Simulation summary

According to transition-state theory on RPBE//r²SCAN+rVV10, the reaction O-H* + O-SiH3* → (O)2SiH2* + H2 (later ligand exchange; following O-H* + SiH3(NiPr2) → O-SiH3* + HNiPr2; the grafted Si is bonded to one O of the surface) on α-cristobalite SiO$_{2}$(101) surface with 4.9 single silanol groups/nm² (cell area 1.63 nm²) (remark: r2SCAN+rVV10 missed its lab check on barriers) has a log₁₀(k/s⁻¹) for barrier crossing at 100 °C of -12.2, a log₁₀(k/s⁻¹) for barrier crossing at 200 °C of -7.2, a log₁₀(k/s⁻¹) for barrier crossing at 300 °C of -4.0 and a log₁₀(k/s⁻¹) for barrier crossing at 400 °C of -1.8.

According to transition-state theory on ωB97M-V//r²SCAN+rVV10, the reaction N-H* + MnCp2 → N-Mn(C5H5)* + CpH (first ligand exchange) on β-Si$_{3}$N$_{4}$(0001) with mixed NH$_{2}$ (6.0 per nm²) and NH (6.0 per nm²) termination (1.50 nm² supercell) (remark: r2SCAN+rVV10 missed its lab check on barriers) has a log10 of the rate constant in s⁻¹ from the adsorbed state at 100 °C of -5.2, a log10 of the rate constant in s⁻¹ from the adsorbed state at 200 °C of -1.4, a log10 of the rate constant in s⁻¹ from the adsorbed state at 300 °C of 1.1 and a log10 of the rate constant in s⁻¹ from the adsorbed state at 400 °C of 2.8.

According to transition-state theory on HSE06-D3(BJ)//r²SCAN+rVV10, the reaction Si3H8(g) → SiH(SiH3)2* + H* (dissociative adsorption; SiH(SiH3)2 goes to the Ge rest atom and H to the Ge adatom) at an adatom and the nearest rest atom (bare Ge and bare Ge) on clean Ge(111)-2×2 with adatoms (1.66 nm² cell) (remark: r2SCAN+rVV10 missed its lab check on barriers) has a log10 of the rate constant in s⁻¹ from the adsorbed state at 300 °C of 6.3, a log10 of the rate constant in s⁻¹ from the adsorbed state at 400 °C of 7.2 and a log10 of the rate constant in s⁻¹ from the adsorbed state at 500 °C of 7.8.

At the transition-state theory on HSE06-D3(BJ)//r²SCAN+rVV10 level, the etch step (*O)(*Si)(*SiF)SiF + HF(g) → (*O)(*Si)SiF2 + *SiHF (HF breaking the Si-Si dimer bond; O inserted in one of its back bonds) on Si(100)-(2×1), with one F on each dimer atom (1.18 nm² cell) (remark: r2SCAN+rVV10 missed its lab check on barriers) shows a log10 of the rate constant in s⁻¹ for reaction from the adsorbed state at 25 °C of -14.9, a log10 of the rate constant in s⁻¹ for reaction from the adsorbed state at 250 °C of -3.3 and a log10 of the rate constant in s⁻¹ for reaction from the adsorbed state at 600 °C of 2.9.

According to transition-state theory on RPBE//r²SCAN+rVV10, the reaction Ga(CH3)2* + H* → GaCH3* + CH4(g) (elimination from an adsorbed fragment; the group's CH3 leaves with the other site's H) at the two atoms of one dimer (Ge-Ga(CH3)2 and Ge-H) on Si(001) 2x1 (rest of the surface covered with H) (cell area 2.36 nm²) (remark: not checked against measurements) has a log₁₀(k/s⁻¹) for barrier crossing at 400 °C of -0.8, a log₁₀(k/s⁻¹) for barrier crossing at 600 °C of 2.3, a log₁₀(k/s⁻¹) for barrier crossing at 800 °C of 4.2 and a log₁₀(k/s⁻¹) for barrier crossing at 1000 °C of 5.5.